Computed values

Q: What does r2SCAN+D4 give for cubic MgSr [Pm-3m, cubic]?
A: The V/N is 37 A^3/atom.